Simulation summary

Q: What does GGA-PBEsol give for tetragonal BiN2U2 in I4/mmm (+0.8% (001) biaxial strain)?
A: The net magnetization is 0.60 μB per atom.

Q: What does r²SCAN give for trigonal C4Nb2TiW in P3m1 (remark: doubtful: the cell is unstable against strain in DFT)?
A: The bulk modulus K is 193 GPa.

Task: estimate the r²SCAN result for rhombohedral PbS3TeZn3 in R3m.
Answer: unit-cell parameter a 3.923 Å, length of lattice vector c 43.68 Å, crystallographic density D_x 5.367 g/cm³ and mean nearest-neighbour (NN) spacing 2.477 Å

Q: What does HSE06 give for monoclinic HgPb2S4Sn in C2/m?
A: The theoretical energy gap is 0.50 eV.

Q: What does LAK give for tetragonal Ag2Au2Ti7Zr in I4mm (+2.25% (001) biaxial strain, out-of-plane dimension fixed)?
A: The D(E) averaged from about 0.4 eV below to about 0.4 eV above E_F is 0.641 states/eV per atom.

Task: estimate the PET-OMAD-S+D3(BJ) (machine-learned potential) result for ScSiSe3 in P-31m.
Answer: lowest ω_opt(Γ) (< 0 if imaginary) 72.81 cm-1

Task: estimate the LDA (VWN) result for rhombohedral CoNiSi3V in R3m (+1.5% uniaxial strain parallel to [1-100]).
Answer: theoretical energy gap 0.00 eV

Task: estimate the r²SCAN result for B8 beryllium telluride.
Answer: E_f 0.10 eV per atom